{"compound": "C15 TaCo2", "space_group": "Fd-3m", "system": "Cr substituting for Ta, 1 in 8", "method": "r2SCAN", "density of states N(E) averaged over approximately E_F ± 0.4 eV [states/eV per atom]": 1.010, "electron spin polarization in an energy window around E_F [%]": -2.28, "total magnetic moment per cell [μB]": 26.48, "maximum local spin moment [μB]": 3.077}
{"compound": "calcium lanthanum oxide CaLa2O2", "space_group": "I4/mmm", "system": "(100) face, 8.2 Å thick layer", "method": "PBEsol", "remark": "doubtful", "density of states N(E) averaged over approximately E_F ± 0.2 eV [states/eV per atom]": 0.835}
{"compound": "TaWSi", "system": "(010) film, about 9 Å thick ({100} on the underlying tetragonal axes), with Mo for the outermost Ta", "method": "PBEsol", "average nearest-neighbor distance ⟨d_NN⟩ [Å]": 2.510, "distance between the outermost atomic planes [Å]": 7.390, "nearest-neighbor distance between a substituted site and the rest of the film [Å]": 2.446}
{"compound": "barium magnesium bismuth hydride BaMgBiH", "space_group": "P4/nmm", "system": "(100) face, 9.4 Å thick layer", "method": "LDA", "E_vac − E_VBM [eV]": 3.54}
{"compound": "L12 PtNi3", "space_group": "Pm-3m", "system": "(311) surface, 4.3 Å film", "method": "r2SCAN", "workfunction [eV]": 4.93}
{"compound": "palladium copper germanide Pd8CuGe2", "space_group": "Immm", "system": "(001) face, 5.7 Å thick layer", "method": "PBEsol", "workfunction [eV]": 5.14}
{"compound": "BiSb2Te4", "space_group": "R-3m", "method": "r²SCAN+D3(BJ)", "remark": "doubtful", "density of states N(E) averaged over approximately E_F ± 0.2 eV [states/eV per atom]": 0.475}
{"compound": "L12 TiPt3", "system": "Be atom occupying a Pt lattice site, sublattice concentration 1/24", "method": "PET-MAD-S 1.6 (machine-learned potential)", "substitution energy E_sub [eV]": 0.75}
{"compound": "In2Au2Sn intermetallic", "space_group": "P21/m", "method": "r2SCAN", "formation enthalpy [eV/atom]": -0.21}
{"compound": "magnesium scandium zirconium oxide MgSc2ZrO", "space_group": "P2/m", "method": "HSE06", "density of states N(E) averaged over approximately E_F ± 0.4 eV [states/eV per atom]": 0.505}
{"compound": "Ag4CuZn5", "space_group": "P4/mmm", "system": "(110) surface, 6.3 Å film", "method": "r²SCAN+SOC", "density of states N(E) averaged over approximately E_F ± 0.2 eV [states/eV per atom]": 0.327}
{"compound": "CuAu-ordered CuInS2", "system": "Bi atom occupying a Cu lattice site, sublattice concentration 1/8", "method": "HSE06", "remark": "doubtful: it includes the strain energy of another functional's geometry", "substitution energy E_sub [eV]": 2.78}